{"formula": "tetragonal LuNbO4 (lutetium niobate)", "sg": "P-4m2, no. 115", "case": "on the lattice of ScNbO4", "xc": "GW (G0W0 from PBE)", "remark": "doubtful: the step to a band edge, which was taken from another method's bands, may not hold here", "theoretical E_g [eV]": 0.97}
{"formula": "orthorhombic TiV2NbSe8", "sg": "Cmm2, no. 35", "xc": "BLYP", "mean density of states in a window of roughly ±0.4 eV centred on E_F [states/eV per atom]": 0.610, "electron spin polarization in an energy window around E_F [%]": 42.19, "highest spin moment of any atom [Bohr magnetons]": 1.248}